Calculated properties

## Sn3Pb (I-42d, tetragonal)
GAM results
ΔEf: 0.2 eV/atom

## Nb2Ti4Ta3 (P-3m1, trigonal)
DFT (LDA) results
remark: doubtful: it includes the strain energy of another functional's geometry
ΔEf: 0.1 eV/atom

## tin(II) sulfide (P63mc, hexagonal)
hybrid DFT (HSE06) results
remark: doubtful: it includes the strain energy of another functional's geometry
ΔEf: -0.2 eV/atom
experimental value: SnS (Pnma): formation enthalpy -105 kJ/mol

## Pb4Si7C (Pm, monoclinic)
DFT (r2SCAN) results
ΔEf: 0.4 eV/atom